DFT results

Ti2GaSb3 (P-4m2) was studied in PBEsol+DMFT, where its largest screened d-shell local moment in the paramagnetic phase equals 0.149 μB, its max. instantaneous d moment equals 1.657 μB and its quasiparticle mass enhancement equals 1.141.
Within PBEsol+DMFT, calcium vanadium zinc fluoride (CaVZnF6) (P312) ((0001) plane strained biaxially by +1.2%) is found to have a largest screened d-shell local moment in the paramagnetic phase of 2.994 μB and a max. instantaneous d moment of 3.020 μB.
Within PBEsol+DMFT, the Ta-Mn-Rh compound TaMnRh2 (P4/mmm) is found to have a largest screened d-shell local moment in the paramagnetic phase of 2.613 μB and a max. instantaneous d moment of 3.039 μB.
calcium magnesium niobium boride (CaMgNb2B8) (Immm) was studied in PBEsol+DMFT, where its largest screened d-shell local moment in the paramagnetic phase equals 0.063 μB, its max. instantaneous d moment equals 1.668 μB and its quasiparticle mass enhancement equals 1.036.